Calculated properties

At the PBE+D3(BJ) level, Al3As2Ga3P4 (space group #8) (remark: doubtful: it includes the strain energy of another functional's geometry) shows a ΔH_mix relative to GaAlAs2 (P1) and GaAlP2 (P1) of 7.077 meV atom⁻¹.